First-principles data

We ran r2SCAN+U+rVV10 on MnAuBr6 (C2/m) and found that its mean Bader charge (Mn) is 1.42 e, its mean Bader charge (Au) is 0.53 e and its mean Bader charge (Br) is -0.32 e.
When Ba2Rh2Sb (C2/c) is calculated with r2SCAN+rVV10, the elastic constant (C11) is 92.0 GPa, the elastic constant (C12) is 46.6 GPa, the elastic constant (C13) is 49.3 GPa, the elastic constant (C22) is 89.3 GPa, the elastic constant (C23) is 47.9 GPa and the elastic constant (C33) is 108 GPa.
We ran r2SCAN meta-GGA on Li4SrIn8 (I4/mmm) and found that its width of hyperbolic range is 0.00 eV and its mean interband ε2 from 800 to 2500 nm is 57.
We ran r2SCAN shifted to the HSE06 gap on LaGdZn2As2O2 (P4mm) and found that its refractive index at long wavelengths is 2.97, its electronic permittivity is 8.84, its refractive index at 589 nm is 3.32, its birefringence at long wavelengths is 0.174, its birefringence at 589 nm is 0.297 and its onset of direct absorption at 1 per μm is 2.44 eV.
When K3Tl3ZnF8 (R-3m) is calculated with r2SCAN meta-GGA, the mean Bader charge (K) is 0.88 e, the mean Bader charge (Tl) is 0.83 e, the mean Bader charge (Zn) is 1.49 e and the mean Bader charge (F) is -0.83 e.
When MgPtAuZn (F-43m) is calculated with r2SCAN meta-GGA, the interband ε2 (0.5 eV) is 54, the interband ε2 (0.75 eV) is 35, the interband ε2 (1 eV) is 21, the interband ε2 (1.25 eV) is 8.6, the interband ε2 (1.5 eV) is 4.9 and the interband ε2 (2 eV) is 6.2.
When SrTiNiP2 (I-4m2) is calculated with HSE06 hybrid DFT, the theoretical least direct gap is 0.58 eV, the theoretical band gap with spin-orbit coupling is 0.43 eV and the theoretical least direct gap with spin-orbit coupling is 0.55 eV.
We ran r2SCAN meta-GGA on Ag3Ga4 (C2/m) and found that its interband ε2 (0.5 eV) is 121, its interband ε2 (0.75 eV) is 88, its interband ε2 (1 eV) is 66, its interband ε2 (1.25 eV) is 50, its interband ε2 (1.5 eV) is 40 and its interband ε2 (2 eV) is 29.
When Zr6CoSn2 (P-62m) is calculated with r2SCAN meta-GGA, the reflectance (450 nm) is 45 %, the reflectance (550 nm) is 48 %, the reflectance (633 nm) is 52 % and the reflectance (650 nm) is 53 %.
We ran r2SCAN+rVV10 shifted to the HSE06 gap on K2NaIn3Cl6 (C2/m) and found that its onset of direct absorption at 1 per μm is 3.72 eV, its theoretical onset above band gap is 0.32 eV, its onset of direct absorption at 10 per μm is 3.89 eV, its direct absorption at 589 nm is 0.00 per μm and its efficiency of an ideal solar cell 0.5 μm thick by direct absorption is 0.7 %.
When MgCoAl4 (Pmma) is calculated with r2SCAN meta-GGA, the colour CIELAB (L*) is 82, the colour CIELAB (a*) is 0.00, the colour CIELAB (b*) is -2 and the colour CIELAB (C*) is 2.
When GdAgGe (P-62m) is calculated with r2SCAN meta-GGA, the nearest neighbours (Ag–Ge) is 2.75 Å and the nearest neighbours (Gd–Ge) is 2.99 Å.
When La3NiIn5 (P-62m) is calculated with r2SCAN meta-GGA, the unscreened plasma energy of free electrons is 2.12 eV, the least unscreened plasma energy over polarisations is 1.95 eV, the lowest plasmon is 11.89 eV, the sunlight absorbed by an opaque piece is 44 %, the daylight through a 10 nm film is 21 % and the width of hyperbolic range is 0.00 eV.
When K2Pd(SO4)2 (P-1) is calculated with r2SCAN meta-GGA, the quadrupole coupling size (S) is 5.13 MHz and the highest NQR line (S) is 2.77 MHz.
We ran r2SCAN meta-GGA on Mg2Au9Zn (P4/mmm) and found that its colour CIELAB (L*) is 82, its colour CIELAB (a*) is 9, its colour CIELAB (b*) is 8 and its colour CIELAB (C*) is 12.
We ran r2SCAN meta-GGA on MoMnRhSi (F-43m) and found that its volume is 13.4 Å³ per atom.
We ran r2SCAN meta-GGA on La2Ga3Si (Fmmm) and found that its states at the Fermi level is 0.37 per eV per atom.
We ran r2SCAN meta-GGA on MgNi2In2 (P2_1/m) and found that its mean Bader charge (Mg) is 1.57 e, its mean Bader charge (Ni) is -0.83 e and its mean Bader charge (In) is 0.04 e.
We ran r2SCAN meta-GGA on VRhAl2 (P4/mmm) and found that its width of hyperbolic range is 0.00 eV and its mean interband ε2 from 800 to 2500 nm is 22.
We ran r2SCAN meta-GGA on MgSO3 (R-3) and found that its mean Bader basin volume (Mg) is 4.9 Å³, its mean Bader basin volume (S) is 11.7 Å³ and its mean Bader basin volume (O) is 14.1 Å³.
When Zr2Ni3Pt3 (Pmmm) is calculated with r2SCAN meta-GGA, the colour CIELAB (L*) is 82, the colour CIELAB (a*) is 0.00, the colour CIELAB (b*) is 0.00 and the colour CIELAB (C*) is 0.00.
When Ba2Ir2ZnSn3 (Cm) is calculated with r2SCAN meta-GGA, the unscreened plasma energy of free electrons is 2.96 eV, the least unscreened plasma energy over polarisations is 2.01 eV, the lowest plasmon is 11.81 eV, the plasmonic quality −ε1/ε2 at 633 nm is 0.10, the sunlight absorbed by an opaque piece is 48 % and the daylight through a 10 nm film is 40 %.
When pyrite-type CdSe2 is calculated with r2SCAN+rVV10, the field gradient Vzz (Cd) is 1.20 ×10²¹ V/m², the field gradient's asymmetry (Cd) is 0.00, the field gradient Vzz (Se) is 50.6 ×10²¹ V/m² and the field gradient's asymmetry (Se) is 0.00.
When C7H11N3O (P2_1/m) is calculated with r2SCAN+rVV10, the electron density of states mass is 7.5 m_e, the effective density of conduction states at 300 K is 5.1e+20 per cm³, the distance to the next conduction band is 0.00 eV, the hole mass is 11 m_e, the hole density of states mass is 12 m_e and the effective density of valence states at 300 K is 1.1e+21 per cm³.
We ran r2SCAN meta-GGA on HfTi2Al3 (Cmmm) and found that its quadrupole coupling size (Ti) is 14.6 MHz and its highest NQR line (Ti) is 3.12 MHz.
When Sr2MgIrO6 (Fm-3m) is calculated with HSE06 hybrid DFT, the theoretical least direct gap is 1.66 eV.
We ran r2SCAN meta-GGA on CrNiRuGa (F-43m) and found that its plasma frequency is 2.58 eV, its rms Fermi velocity is 2.71 ×10⁵ m/s, its resistivity times mean free path is 22.1 ×10⁻¹⁶ Ω m² and its spin polarisation of current is 66 %.
We ran r2SCAN meta-GGA on TiP2 (Pnma) and found that its field gradient Vzz (Ti) is -1.80 ×10²¹ V/m², its field gradient's asymmetry (Ti) is 0.36, its quadrupole coupling size (Ti) is 10.8 MHz and its highest NQR line (Ti) is 2.28 MHz.
When Ba2Pd2Au (C2/m) is calculated with r2SCAN meta-GGA, the theoretical band gap is 0.00 eV.
When Ni3PtCu3 (P6_3/m) is calculated with r2SCAN meta-GGA, the resistivity times mean free path along worst axis is 11.6 ×10⁻¹⁶ Ω m² and the spin polarisation of current is 64 %.
We ran r2SCAN meta-GGA on AuSc4TeSe2 (P2/m) and found that its permittivity at 633 nm (ε1) is -0.55 and its permittivity at 633 nm (ε2) is 11.
We ran r2SCAN+SOC on NaZnScCl6 (P-31c) and found that its r2SCAN gap with the coupling is 4.18 eV.